DFT results

[ωB97M-V//ωB97X-D3(BJ)] gaseous CoH2Cl, name: chlorodihydridocobalt: H 1s share of the extra electron's orbital in the relaxed anion = 73 %, Co 3d share of the extra electron's orbital in the relaxed anion = 14 %, Cl 3p share of the extra electron's orbital in the relaxed anion = 8 %, share of the extra electron's orbital in the relaxed anion that lies outside the free atoms' occupied shells = 5 %, root-mean-square radius of the extra electron's orbital in the relaxed anion = 1.9 Å